Relaxed structures from a DFT study of the step Cl* + SiH3* → SiH3Cl (earlier: SiH3Cl dissociates at its bond to Cl) on bare Mo(110)

They can include metastable forms, forms that only their symmetry keeps from distorting, and reference structures, such as a clean host or a free molecule. Many lattices were held, and may come from another functional. Learned potentials proposed many of the starting structures, and made any amorphous part.

A slab (1 Cl, 3 H, 64 Mo and 1 Si atoms), relaxed in r2SCAN+rVV10 with the first 32 atoms held:
69
Lattice="10.8912 0 0 -3.6304 10.2683 0 0 0 20" pbc="T T F"
Mo 0.908 1.284 4.75
Mo 3.63 1.284 4.75
Mo 6.353 1.284 4.75
Mo 9.076 1.284 4.75
Mo 0 3.851 4.75
Mo 2.723 3.851 4.75
Mo 5.446 3.851 4.75
Mo 8.168 3.851 4.75
Mo -0.908 6.418 4.75
Mo 1.815 6.418 4.75
Mo 4.538 6.418 4.75
Mo 7.261 6.418 4.75
Mo -1.815 8.985 4.75
Mo 0.908 8.985 4.75
Mo 3.63 8.985 4.75
Mo 6.353 8.985 4.75
Mo 0 0 6.973
Mo 2.723 0 6.973
Mo 5.446 0 6.973
Mo 8.168 0 6.973
Mo -0.908 2.567 6.973
Mo 1.815 2.567 6.973
Mo 4.538 2.567 6.973
Mo 7.261 2.567 6.973
Mo -1.815 5.134 6.973
Mo 0.908 5.134 6.973
Mo 3.63 5.134 6.973
Mo 6.353 5.134 6.973
Mo -2.723 7.701 6.973
Mo 0 7.701 6.973
Mo 2.723 7.701 6.973
Mo 5.446 7.701 6.973
Mo 0.919 1.276 9.22
Mo 3.628 1.285 9.211
Mo 6.342 1.289 9.213
Mo 9.076 1.286 9.206
Mo -0.014 3.831 9.167
Mo 2.723 3.838 9.219
Mo 5.455 3.863 9.185
Mo 8.166 3.856 9.21
Mo -0.9 6.415 9.211
Mo 1.827 6.406 9.169
Mo 4.542 6.428 9.206
Mo 7.264 6.418 9.197
Mo -1.814 8.966 9.181
Mo 0.906 8.979 9.216
Mo 3.643 9.007 9.172
Mo 6.36 8.985 9.213
Mo 8.172 0.007 11.32
Mo -0.902 2.551 11.318
Mo 7.236 2.571 11.327
Mo 6.354 5.138 11.335
Mo 9.069 5.137 11.324
Mo -2.715 7.699 11.325
Mo 5.472 7.681 11.32
Mo -0.046 7.758 11.333
Mo 1.882 10.232 11.33
Mo 7.243 10.264 11.313
Mo 1.737 2.603 11.353
Mo 4.562 2.557 11.374
Mo 0.901 5.123 11.37
Mo 3.693 5.12 11.378
Mo 2.719 7.71 11.372
Mo -0.873 10.238 11.363
H 0.647 5.486 13.168
H 2.369 7.834 13.181
Cl 3.077 1.678 13.261
Si 2.229 6.127 13.258
H 2.235 6.116 14.743

A slab (1 Cl, 3 H, 64 Mo and 1 Si atoms), relaxed in rev-vdW-DF2 with the first 32 atoms held:
69
Lattice="10.8912 0 0 -3.6304 10.2683 0 0 0 20" pbc="T T F"
Mo 0.908 1.284 4.75
Mo 3.63 1.284 4.75
Mo 6.353 1.284 4.75
Mo 9.076 1.284 4.75
Mo 0 3.851 4.75
Mo 2.723 3.851 4.75
Mo 5.446 3.851 4.75
Mo 8.168 3.851 4.75
Mo -0.908 6.418 4.75
Mo 1.815 6.418 4.75
Mo 4.538 6.418 4.75
Mo 7.261 6.418 4.75
Mo -1.815 8.985 4.75
Mo 0.908 8.985 4.75
Mo 3.63 8.985 4.75
Mo 6.353 8.985 4.75
Mo 0 0 6.973
Mo 2.723 0 6.973
Mo 5.446 0 6.973
Mo 8.168 0 6.973
Mo -0.908 2.567 6.973
Mo 1.815 2.567 6.973
Mo 4.538 2.567 6.973
Mo 7.261 2.567 6.973
Mo -1.815 5.134 6.973
Mo 0.908 5.134 6.973
Mo 3.63 5.134 6.973
Mo 6.353 5.134 6.973
Mo -2.723 7.701 6.973
Mo 0 7.701 6.973
Mo 2.723 7.701 6.973
Mo 5.446 7.701 6.973
Mo 0.919 1.275 9.216
Mo 3.627 1.286 9.205
Mo 6.344 1.29 9.207
Mo 9.076 1.286 9.201
Mo -0.013 3.833 9.162
Mo 2.723 3.839 9.215
Mo 5.457 3.861 9.179
Mo 8.166 3.856 9.205
Mo -0.9 6.414 9.207
Mo 1.827 6.406 9.166
Mo 4.541 6.428 9.202
Mo 7.263 6.418 9.193
Mo -1.814 8.967 9.176
Mo 0.907 8.979 9.21
Mo 3.643 9.004 9.166
Mo 6.36 8.985 9.208
Mo 8.172 0.005 11.317
Mo 1.731 2.608 11.344
Mo 7.238 2.571 11.322
Mo 9.985 2.553 11.315
Mo 6.355 5.139 11.332
Mo 9.069 5.136 11.316
Mo -2.718 7.701 11.321
Mo 5.469 7.685 11.314
Mo -0.045 7.757 11.322
Mo 1.882 10.234 11.318
Mo 7.246 10.261 11.307
Mo 4.561 2.549 11.368
Mo 0.898 5.127 11.365
Mo 3.701 5.113 11.362
Mo 2.72 7.71 11.366
Mo -0.871 10.245 11.356
H 0.662 5.483 13.177
H 2.379 7.82 13.189
Cl 3.056 1.693 13.256
Si 2.258 6.107 13.265
H 2.277 6.086 14.761

A slab (1 Cl, 3 H, 64 Mo and 1 Si atoms), relaxed in PBEsol with the first 32 atoms held:
69
Lattice="10.8912 0 0 -3.6304 10.2683 0 0 0 20" pbc="T T F"
Mo 0.908 1.284 4.75
Mo 3.63 1.284 4.75
Mo 6.353 1.284 4.75
Mo 9.076 1.284 4.75
Mo 0 3.851 4.75
Mo 2.723 3.851 4.75
Mo 5.446 3.851 4.75
Mo 8.168 3.851 4.75
Mo -0.908 6.418 4.75
Mo 1.815 6.418 4.75
Mo 4.538 6.418 4.75
Mo 7.261 6.418 4.75
Mo -1.815 8.985 4.75
Mo 0.908 8.985 4.75
Mo 3.63 8.985 4.75
Mo 6.353 8.985 4.75
Mo 0 0 6.973
Mo 2.723 0 6.973
Mo 5.446 0 6.973
Mo 8.168 0 6.973
Mo -0.908 2.567 6.973
Mo 1.815 2.567 6.973
Mo 4.538 2.567 6.973
Mo 7.261 2.567 6.973
Mo -1.815 5.134 6.973
Mo 0.908 5.134 6.973
Mo 3.63 5.134 6.973
Mo 6.353 5.134 6.973
Mo -2.723 7.701 6.973
Mo 0 7.701 6.973
Mo 2.723 7.701 6.973
Mo 5.446 7.701 6.973
Mo -0.015 3.829 9.137
Mo 1.827 6.405 9.132
Mo 3.646 9.008 9.141
Mo 0.92 1.274 9.193
Mo 3.628 1.286 9.181
Mo 6.343 1.291 9.185
Mo 9.076 1.286 9.178
Mo 2.726 3.839 9.192
Mo 5.455 3.864 9.157
Mo 8.165 3.857 9.182
Mo -0.9 6.415 9.183
Mo 4.542 6.427 9.18
Mo 7.263 6.418 9.171
Mo -1.813 8.964 9.153
Mo 0.906 8.979 9.187
Mo 6.36 8.984 9.185
Mo 8.171 0.006 11.261
Mo 4.558 2.548 11.315
Mo 1.732 2.604 11.294
Mo 7.236 2.57 11.268
Mo 9.987 2.552 11.259
Mo 0.898 5.122 11.304
Mo 3.693 5.122 11.32
Mo 6.351 5.139 11.278
Mo 9.068 5.135 11.264
Mo -2.714 7.7 11.266
Mo 2.724 7.714 11.304
Mo 5.472 7.685 11.262
Mo -0.037 7.753 11.277
Mo -0.864 10.241 11.302
Mo 1.883 10.235 11.271
Mo 7.245 10.261 11.253
H 0.569 5.493 13.072
H 2.363 7.904 13.09
Cl 3.061 1.682 13.157
Si 2.186 6.159 13.173
H 2.147 6.182 14.672
